First-principles data

| formula | space group | case | theory | remark | result |
|---|---|---|---|---|---|
| monoclinic Sc6PtSe5 | C2/m | neutral Se vacancy (site 3 of 3), cell size N_atoms = 36 | r2SCAN+SOC | - | N(E) within ~0.4 eV of EF 0.491 states/eV per atom |
| rhombohedral Sc4Rh2NiGa | R-3m | - | r2SCAN+SOC | - | N(E) within ~0.4 eV of EF 0.551 states/eV per atom |
| orthorhombic Ta2Si | Pnma | Ru incorporated on the Ta sublattice (10-fold site), 1 in every 16 substituted | BLYP | - | N(E) within ~0.4 eV of EF 0.501 states/eV per atom |
| tetragonal Sr2MgPd4Si3 | P-4m2 | Pb incorporated on the Si sublattice (4-fold site), 1 in every 12 substituted | optB88-vdW | - | N(E) within ~0.4 eV of EF 0.512 states/eV per atom |
| monoclinic Cu5Se2O | P21/m | P incorporated on the Se sublattice, 1 in every 8 substituted | SG4 | - | N(E) within ~0.4 eV of EF 0.377 states/eV per atom |
| tetragonal Ca4PdAg | P4/mmm | neutral Pd vacancy, cell size N_atoms = 24 | r2SCAN | - | N(E) within ~0.4 eV of EF 0.624 states/eV per atom |
| rhombohedral Ti2Co3Sn2 | R3m | Cu incorporated on the Co sublattice (site 3 of 3), 1 in every 12 substituted | PBEsol | - | N(E) within ~0.4 eV of EF 0.599 states/eV per atom; spin polarization ratio near the Fermi energy 19.59 %; net magnetic moment of the simulation cell (spin only) 2.099 μ_B; maximum spin magnetic moment on a single atom 0.512 μ_B |
| monoclinic Hf4Pt3Au | Pm | Hg incorporated on the Au sublattice, 1 in every 4 substituted | MS0 | - | N(E) within ~0.4 eV of EF 0.601 states/eV per atom |
| cubic MgHfCu4 | F-43m | Pd incorporated on the Cu sublattice, 1 in every 16 substituted | PBEsol | - | N(E) within ~0.4 eV of EF 0.464 states/eV per atom |
| trigonal Sc10Ge3Te3 | P31m | As incorporated on the Ge sublattice, 1 in every 9 substituted | HSE06 | - | N(E) within ~0.4 eV of EF 0.598 states/eV per atom |
| La2ScPt4Al3 | P-4m2 | - | r2SCAN | - | N(E) within ~0.4 eV of EF 0.685 states/eV per atom |
| C11b Ti2Pd | - | Pt incorporated on the Pd sublattice, with 20% platinum | r2SCAN+D3(BJ)-ATM | - | N(E) within ~0.4 eV of EF 0.668 states/eV per atom |
| tetragonal CaPdRhGe2 | I-4m2 | neutral Rh vacancy, cell size N_atoms = 25 | HSE06 | - | N(E) within ~0.4 eV of EF 0.371 states/eV per atom |
| yuanjiangite (AuSn) | - | - | r2SCAN+SOC | - | N(E) within ~0.4 eV of EF 0.331 states/eV per atom |
| orthorhombic Sr4MoVO8 | Cmmm | neutral O vacancy (next to 1 V), cell size N_atoms = 28 | HSE06 | - | N(E) within ~0.4 eV of EF 0.044 states/eV per atom; spin polarization ratio near the Fermi energy 91.84 %; net magnetic moment of the simulation cell (spin only) 6 μ_B; maximum spin magnetic moment on a single atom 1.505 μ_B |
| trigonal Hf3Zr3C2N4 | P3m1 | - | r2SCAN+SOC | - | N(E) within ~0.4 eV of EF 0.255 states/eV per atom |
| monoclinic YAg8Al4 | C2/m | Li incorporated on the Ag sublattice (12-fold site), 1 in every 16 substituted | GAM | - | N(E) within ~0.4 eV of EF 0.325 states/eV per atom |
| HfNi7Mn8 | Cmmm | middle pair | r2SCAN | doubtful: the cells may differ in a second way, such as a distortion that only some of them made, so their differences needn't come from the stated change | N(E) within ~0.4 eV of EF 0.498 states/eV per atom; spin polarization ratio near the Fermi energy -35.10 %; defect–defect interaction energy (negative if attractive) -0.389 eV |
| tetragonal NiAu2 | I4/mmm | Pt incorporated on the Au sublattice, 1 in every 18 substituted | r2SCAN | - | N(E) within ~0.4 eV of EF 0.819 states/eV per atom; maximum spin magnetic moment on a single atom 0.781 μ_B |
| rhombohedral Hf2S3 | R-3 | neutral S vacancy, cell size N_atoms = 30 | r2SCAN | - | N(E) within ~0.4 eV of EF 0.390 states/eV per atom |
| MnGa2SbO8 | Cmmm | - | r2SCAN | doubtful: the average over energy may be far from the value at the Fermi level itself, and can even change the other way | N(E) within ~0.4 eV of EF 0.263 states/eV per atom |
| tetragonal CaMg2Pd9 | P4/mmm | Pt incorporated on the Pd sublattice (site 3 of 4), 1 in every 18 substituted | r2SCAN | - | N(E) within ~0.4 eV of EF 0.769 states/eV per atom |
| LaNb2Al4 | I4/mmm | neutral Nb vacancy, 28-atom cell | TM | - | N(E) within ~0.4 eV of EF 0.686 states/eV per atom |
| SrCa11 | P4/mmm | Ba substituting for Ca (site 3 of 5), 1 in 22 | r2SCAN | - | N(E) within ~0.4 eV of EF 1.103 states/eV per atom |